Computed values

We ran transition-state theory on ωB97M-V//r2SCAN+rVV10 on the reaction [C4H7O2]* + Ru(tmm)(CO)3 → [C4H7O2]Ru(tmm)(CO)2* + CO (Ru(tmm)(CO)3 = tricarbonyl(trimethylenemethane)ruthenium) at a full inhibitor layer of butanoic acid (bound by nPrCOOH + OH* → C4H7O2* + H2O; 3.4 per nm²), less one molecule per cell, on non-crystalline SiO₂ with 4.1 surface OH groups per square nanometer (surface cell area 1.45 nm², p = 10 Pa) (remark: not checked against measurements; an unconfirmed saddle; one patch of a glass that a learned potential made; the slab has a lower form; with estimated vibrations) and found that its log10 of the rate constant from the adsorbed state in s⁻¹ at 250 °C is -3.2. We ran B2GP-PLYP-D3(BJ)//ωB97X-D3(BJ) on gaseous GeHF (name: fluorogermylene) (remark: not checked against measurements) and found that its adiabatic ionization potential is 9.69 eV, its EA_vert is 0.79 eV, its adiabatic electron affinity is 0.90 eV and its anion vertical electron detachment energy (VEDE) is 0.97 eV. We ran r2SCAN+rVV10//rev-vdW-DF2 on SiH4 adsorbed on Ru(10-11) (remark: the same calculation in rev-vdW-DF2 missed its lab check on binding energies; some starts fell apart, so it may be short-lived) and found that its ΔG of adsorption at 200 °C and a pressure of 10 Pa, harmonic adsorbate model is -1.59 eV, its ΔG of adsorption at 300 °C and a pressure of 10 Pa, harmonic adsorbate model is -1.39 eV and its ΔG of adsorption at 400 °C and a pressure of 10 Pa, harmonic adsorbate model is -1.18 eV. When the HCHO/Co(0001) adsorption system is calculated with r2SCAN+rVV10//rev-vdW-DF2 (remark: the same calculation in rev-vdW-DF2 missed its lab check on binding energies), the ΔG of adsorption at 200 °C and a pressure of 10 Pa, harmonic adsorbate model is -0.09 eV, the ΔG of adsorption at 300 °C and a pressure of 10 Pa, harmonic adsorbate model is 0.17 eV and the ΔG of adsorption at 400 °C and a pressure of 10 Pa, harmonic adsorbate model is 0.42 eV. When the aqueous cleavage of the Si-O bond of Si(OH)2-O in the ring Si(OH)2O(SiH2O)4 (a cluster model of SiO2) by HF2⁻ (3 extra explicit H2O, [etchant] = 1 M, associative pathway) is calculated with ωB97M-V/SMD//B3LYP-D4 (remark: this method missed its lab check), the gas-phase electronic component of the free-energy barrier at 25 °C is -98.4 kJ/mol, the ΔΔG‡_solv (continuum model, 25 °C) is 68.5 kJ/mol, the ZPE correction to the activation free energy at 25 °C is 13.3 kJ/mol, the ΔH‡_thermal (25 °C, excl. ZPE) is -5.1 kJ/mol and the activation entropy term −TΔS‡ at 25 °C is 68.9 kJ/mol. When the gas-phase reaction TaMe → Ta + Me is calculated with a collision-limit estimate on ωB97M-V//PBE0-D3(BJ) (remark: not checked against measurements; spin-orbit coupling is treated only roughly), the log10 of the upper-bound first-order rate constant (s⁻¹) in the high-pressure limit at 200 °C is -7.6, the log10 of the upper-bound first-order rate constant (s⁻¹) in the high-pressure limit at 300 °C is -3.6 and the log10 of the upper-bound first-order rate constant (s⁻¹) in the high-pressure limit at 400 °C is -0.8. We ran transition-state theory on rev-vdW-DF2//r2SCAN+rVV10 on the reaction RuO4 → RuO3* + O* at a full inhibitor layer of benzotriazole (bound by benzotriazole → C6H4N3* + ½ H2; 5.0 per nm²), less one molecule per cell, on TiN(100) (clean surface) (surface cell area 1.78 nm², p = 10 Pa) (remark: not checked against measurements; from a constrained structure, not a true saddle; the adsorbed precursor is ionized, so this holds only at about one per cell; the rate leaves out the wait in a deeper state, so may be far too fast; the top may be a constrained point on the way into the layer; with estimated vibrations) and found that its log10 of net reaction events per site per second at 150 °C, disregarding competing reactions is -6.8, its log10 of net reaction events per site per second at 250 °C, disregarding competing reactions is -5.4 and its log10 of net reaction events per site per second at 350 °C, disregarding competing reactions is -4.4. We ran r2SCAN+rVV10 on a free-standing (101) slab of tetragonal (P42/nmc) Hf₀.₅Zr₀.₅O₂ with 8 cation layers (Miller indices referred to a 3.6 × 3.6 × 5.2 Å cell, alternating Hf and Zr planes, 4 O each replaced by 2 F per surface per 45 Å² cell) (remark: not checked against measurements; the film left that phase as it relaxed, and what it became depends on the search; the k-mesh can miss a band edge) and found that its ionization energy (IE) on the side with the higher vacuum energy is 8.65 eV, its IP (surface with the lower vacuum level) is 8.30 eV, its electron affinity χ on the side with the higher vacuum level is 4.79 eV, its electron affinity of the surface with the lower vacuum level is 4.44 eV and its computed bandgap energy (counting any surface states) is 3.85 eV. When Al(111) + 21.8 F/nm² (adsorbed on the bare surface) (0.83 nm² supercell) is calculated with RPBE//r2SCAN+rVV10 (remark: a rebuilt layer, which a real surface needn't reach; r2SCAN+rVV10 missed its lab check on level shifts), the Φ is 4.21 eV and the ΔΦ relative to the unmodified surface is 0.19 eV. We ran ωB97M-V//PBE0-D3(BJ) on the gas-phase reaction Rh(acac)(C2H4)2 + H2 → RhH(C2H4)2 + Hacac (acac: acetylacetonato) (remark: not checked against measurements; the saddle lies below the separated products; oxidative addition wasn't searched) and found that its enthalpy of activation, ΔH‡, at T = 298 K for a single step, with separated reactants as the zero of enthalpy is 121.2 kJ/mol, its GTS − ΣG(separated reactants) at 298 K and 1 bar, one step is 149 kJ/mol, its GTS − ΣG(separated reactants) at 500 K and 1 bar, one step is 170 kJ/mol and its GTS − ΣG(separated reactants) at 700 K and 1 bar, one step is 193 kJ/mol. When an O vacancy plus added NH near the interface between amorphous Al₂O₃ and the amorphous InGa₃Zn₂O₈ beneath it (within non-crystalline Al₂O₃, 0.7 Å from interface no. 1) is calculated with HSE06 (remark: one site in one model; a lower structure may be missing; includes a wider rearrangement of the stack; not checked against measurements), the NH binding energy (positive = bound) vs. the free radical, charge state +2 before and after is 1.96 eV, the binding energy with respect to a gas-phase NH radical (positive when bound) for EF at the valence band edge of amorphous InGa₃Zn₂O₈ is 1.96 eV, the binding energy EB w.r.t. an isolated NH radical (EF = (EC + EV)/2 in a-InGa₃Zn₂O₈, positive means bound) is 2.00 eV and the binding energy relative to an isolated NH radical (positive if bound) with the Fermi level at the conduction band minimum of amorphous InGa₃Zn₂O₈ is 4.86 eV. When the N vacancy next to Mg substituting for Si in beta-silicon nitride (N site in a shell of 3 Si, mean radius 1.73 Å, charge states -1 and -2 with net moments of 0 μB and 1 μB respectively) is calculated with HSE06 (remark: such values missed their lab check), the emission bandwidth at 0 K for hole capture by a center of charge -2 is 0.54 eV. When Si2Cl6 adsorbed on bare W(110) (1.13 nm² cell) is calculated with transition-state theory on rev-vdW-DF2//r2SCAN+rVV10 (remark: this method missed its lab check on desorption; a lower, reacted state exists), the Ea(molecular desorption, 250 °C) in the Arrhenius rate law is 0.56 eV, the log10 of the molecular desorption rate constant in s⁻¹ at 150 °C is 10.4, the log10 of the molecular desorption rate constant in s⁻¹ at 250 °C is 11.7, the log10 of the molecular desorption rate constant in s⁻¹ at 350 °C is 12.5 and the log10 of the molecular desorption rate constant in s⁻¹ at 450 °C is 13.1. We ran HSE06 on the C interstitial in alpha-aluminum oxide in R3̄c and found that its nearest-neighbour C–O distance, charge state +4 is 1.29 Å, its nearest-neighbour C–O distance, charge state +2 is 1.46 Å, its nearest-neighbour C–O distance, charge state 0 is 1.30 Å, its nearest-neighbour C–O distance, charge state -1 is 1.37 Å and its nearest-neighbour C–O distance, charge state -2 is 1.51 Å. When a free-standing 1.12 nm thick (110) film of Mo in Im-3m (5 atomic layers, with 7.1 H atoms/nm² adsorbed in an ordered layer on the top face) is calculated with r²SCAN (remark: this method missed its lab check on elements' work functions), the electron work function W, mean of the top and bottom sides is 4.55 eV. We ran HSE06-D3(BJ)//r2SCAN+rVV10 on the reaction I* + H* → HI(g) (recombinative desorption) at two bonded surface atoms (Si-I and Si-H) on otherwise H-covered Si(110) (1.25 nm² cell) (remark: r2SCAN+rVV10 missed its lab check on barriers) and found that its activation energy is 2.96 eV.